## monoclinic BaCuCrF₇ in C2
r²SCAN+U shifted to the HSE06 gap results
refractive index extrapolated to infinite wavelength: 1.55
clamped-ion dielectric permittivity ε(∞): 2.41
real refractive index (589 nm): 1.57
double refraction at long wavelengths: 0.018
birefringence Δn at 589 nm: 0.018
Abbe number: 63

## monoclinic CsAsCl₄ in P2₁
r²SCAN+rVV10 shifted to the HSE06 gap results
refractive index extrapolated to infinite wavelength: 1.85
clamped-ion dielectric permittivity ε(∞): 3.43
real refractive index (589 nm): 1.91
double refraction at long wavelengths: 0.204
birefringence Δn at 589 nm: 0.242
Abbe number: 20